Calculated properties

1. underdense amorphous InGaZnO₄ of density 4.75 g/cm³, O atom (neighbours Ga at 1.83 Å (which has 4 O), Ga at 1.87 Å (4 O), Zn at 2.02 Å (4 O); 2.53 Å from the defect) at an O vacancy holding one H (charge -1; as H on metal; the missing O was bonded to 2 In and 1 Zn; nearest metals In at 2.1 Å, In at 2.1 Å, Zn at 2.2 Å, Zn at 2.7 Å and Zn at 3.6 Å): r²SCAN (remark: such values missed their lab check; a learned potential made the glass; metals trap two of the electrons, and in HSE06 such forms are almost never as stable as charge +1) C_Q(¹⁷O) 4.51 MHz, EFG asymmetry parameter η 0.54
2. CH₃-functionalized a-SiO₂ with 4.1 Si-CH₃ sites per nm², Hf atom (bonded to 4 Br, and to 2 O of the surface) of intact adsorbed HfBr4, coverage = 0.69/nm2: r2SCAN ΔSCF on r2SCAN+rVV10 geometries (remark: its lab check passed, but had no case like this; one small patch, and a learned potential made the glass; its calibration, in a metal, may not carry over; less sure for a transition metal in a compound) EB(Hf 4f7/2) (adsorbate-free surface E_vac = 0, calibrated to one experimental line) 22.06 eV
3. PtBr⁻ + CO channel of dissociative attachment to PtBr(CO) in the gas phase: r2SCAN-D4//ωB97X-D3(BJ) (remark: not checked against measurements; includes a large, rough spin-orbit shift) thermochemical reaction threshold ΔE(0 K) 0.68 eV
4. clean (0001) surface of ruthenium, bis(ethylcyclopentadienyl)ruthenium adsorbed on a full inhibitor layer of benzenethiol (bound by PhSH → C6H5* + S* + ½ H2; 1.9 per nm²), less one molecule per cell,, supercell area of 1.57 nm²: r2SCAN+rVV10 (remark: the inhibitors move aside, over an unknown barrier) closest approach of the molecule's C to any surface Ru atom 2.17 Å, shortest Ru–Ru distance between the molecule and the surface 2.45 Å, height of the precursor Ru atom above the topmost heavy atom of the undisturbed layer 0.0 Å, Q_Bader(adsorbate) -0.30 e
5. diamond cubic Si in Fd-3m, Al on Si's site next to Bi on Si's site, charge 0, atom: Bi with 3 Si at 2.61 Å and 1 Al at 2.66 Å, part of the defect: PBEsol ΔSCF on r2SCAN geometries (remark: such values missed their lab check, which had only other elements; one k-point can split like atoms by about 0.3 eV; the frozen core may make Bi's shifts too large) Bi 4f core-level binding energy shift relative to substitutional Bi on the Si site in charge state +1 -0.56 eV
6. a vacancy of O at the 180° domain wall on (010) in polar orthorhombic (Pca21) HfO2, with the tetragonal pattern kept and the polar layers in register, charge +2, defect at (0.25, 0.75, 0.25) of the non-polar parent's cell, 3-fold O site, one defect per 106 Å² of wall: r2SCAN+rVV10 (remark: not checked against measurements; uncorrected for its images' field, which can attract the wall) magnitude of the defect energy difference between the two domains 0.013 eV
7. asymmetric Σ3 (11-1)//(-1-15) tilt boundary about [1-10] in BCC Mo: r²SCAN radius of the largest interstitial hole, to the nearest nucleus 2.07 Å